Calculated properties

HSE06-D3(BJ)//r²SCAN+rVV10 gives the reaction Al* + 3 F* + CO(g) → Al vacancy + AlF3(CO)(g) at a top Al atom (originally bonded to 3 O and 3 F) on fluorinated α-Al2O3(0001) with 15.3 F/nm² (surface unit cell of 1.37 nm²) (remark: not checked against measurements) a ΔE_overall per atom removed of 3.91 eV.
scalar-relativistic PBE0 gives a single gas-phase pair of neutral S and Mo atoms (unrestricted formalism, lowest electronic state obtained) (remark: unlike r2SCAN's) a Nα − Nβ at R = 1.4 Å of 2, a Nα − Nβ at R = 1.5 Å of 2 and a Nα − Nβ at R = 1.6 Å of 2.
HSE06 on r²SCAN geometries predicts that vacancy on the N sublattice at a threading edge dislocation (Burgers vector a) of hexagonal aluminum nitride (P63mc, hexagonal) (Burgers vector 1/3⟨11-20⟩, line along [0001], glide plane (1-100), core structure: 4 ring, one defect per 10.0 Å of line) (remark: not checked against measurements) has a Fermi level above the bulk VBM at which the defect in the bulk changes between charge states +3 and +2 of 0.79 eV, a Fermi level above the bulk VBM at which the defect in the bulk changes between charge states +2 and +1 of 0.89 eV, a Fermi level above the bulk VBM at which the defect in the bulk changes between charge states +1 and 0 of 4.23 eV, a Fermi level above the bulk VBM at which the defect in the bulk changes between charge states 0 and -1 of 4.75 eV and a Fermi level above the bulk VBM at which the defect in the bulk changes between charge states -1 and -2 of 5.45 eV.
r2SCAN gives Sc segregant at the Σ3 (111)[1-10] STGB in bcc Mo (one solute per 0.69 nm² of boundary area) (remark: not checked against measurements) a segregation energy to the free surface, referenced to a substitutional solute in bulk Mo, most favourable site on either fracture surface (negative favours segregation) of -1.46 eV.
ωB97M-V without VV10//ωB97X-D3(BJ) predicts that gaseous GaF2 (name: gallium difluoride) (remark: not checked against measurements) has a mean static electronic polarisability of 4.45 Å^3.
r²SCAN+rVV10 gives a free-standing (100) slab of antipolar orthorhombic (Pbca) Hf0.5Zr0.5O2 with 6 cation layers (orientation given in the axes of a 10.0 × 5.2 × 5.1 Å cell, Hf planes alternating with Zr planes, 4 H2O per surface, in-plane cell area 27 Å²) (remark: not checked against measurements) a cation layer 1–2 spacing change vs. bulk (layer 1 at surface, avg. of both sides) of -0.2 %, a cation layer 2–3 spacing change vs. bulk (layer 1 at surface, avg. of both sides) of 0.0 % and a cation layer 3–4 spacing change vs. bulk (layer 1 at surface, avg. of both sides) of 0.1 %.
r2SCAN predicts that the (V_O–H_i) defect complex in monoclinic hafnium oxide (P21/c, monoclinic) (charge state -1, at the O site coordinated by 4 Hf at 2.14–2.25 Å) has an average net Bader charge of 2 oxygen atoms at a distance of 3.0 Å from the defect centre of -1.30 e, a net Bader charge of one oxygen atom located 3.1 Å from the center of the defect, for the lower-valued of 2 kinds of site there of -1.37 e, an O QTAIM charge (single atom, 3.1 Å from the defect centre, higher-valued of 2 site types there) of -1.28 e, a Hf Bader charge (one atom, 3.2 Å from the defect center) of 2.62 e, an average net Bader charge of 2 oxygen atoms at a distance of 3.3 Å from the defect centre of -1.36 e and an average net Bader charge of 2 oxygen atoms at a distance of 4.0 Å from the defect centre of -1.29 e.
ωB97X-D3(BJ) predicts that the gas-phase oxidative addition MoCp2 + SiH2Cl2 → Mo(SiH2Cl)Cp2Cl has an entropy of reaction at 298 K and 1 bar of -206.5 J/(mol K) and a zero-point energy correction to the reaction enthalpy of 15.9 kJ mol⁻¹.
HSE06 ΔSCF on r²SCAN geometries predicts that the (V_As–H_i) defect complex in CuAu-I ordered In0.5Ga0.5As (In and Ga in alternate (001) planes (the real alloy is mostly random), charge 0, atom: As with 2 Ga at 2.41 to 2.49 Å and 2 In at 2.65 to 2.66 Å, 4.0 Å from the defect) (remark: such values missed their lab check; one k-point can split like atoms by about 0.3 eV) has an As 3d XPS chemical shift relative to the defect-free host of 0.23 eV.
B2GP-PLYP-D3(BJ)//ωB97X-D3(BJ) gives the gas-phase dissociative electron attachment e⁻ + GaEtCl2 → GaCl2 + C2H5⁻ (remark: not checked against measurements) a thermodynamic energy threshold E_thr at 0 K of 3.35 eV.
r²SCAN+rVV10 predicts that TiCl4 adsorbed on OH/H2O-terminated GaN(0001), 3 OH and 1 H2O per 4 top Ga atoms (undissociated, 0.95 molecules/nm²) (remark: partly dissociated, with a bond stretched by over 18%; the slab has an unscreened polarization field; the surface is metastable, as it has a lower form; a bond of the surface opens) has a deformation energy of the substrate of 6.01 eV, a deformation energy of the adsorbate of 3.32 eV, a ΔE_int of the deformed adsorbate and slab of -10.84 eV, a nonlocal dispersion contribution to the adsorption energy of -0.63 eV, a zero-point vibrational energy difference upon adsorption of 0.03 eV and a highest harmonic wavenumber of the adsorbate of 780 cm⁻¹.
CCSD(T)//ωB97X-D3(BJ) predicts that the Mg(SH) + SH dissociation channel of the isolated Mg(SH)2 molecule (remark: not checked against measurements) has a bond dissociation energy at 0 K of 3.58 eV.